Computed values

According to r2SCAN on HSE06 geometries, P_N-H_i in gallium nitride (charge 0, spin 1/2, about Cs symmetry, nucleus: Ga with 3 N at 1.93 Å and 1 P at 2.22 Å, 2.51 Å from the atom with the most spin, mean of 2 alike) (remark: this charge is never the stable one) has a quadrupole coupling eQVzz/h of ⁶⁹Ga of 3.75 MHz and a net spin on the atom (in its Voronoi cell) of 0.018 electrons.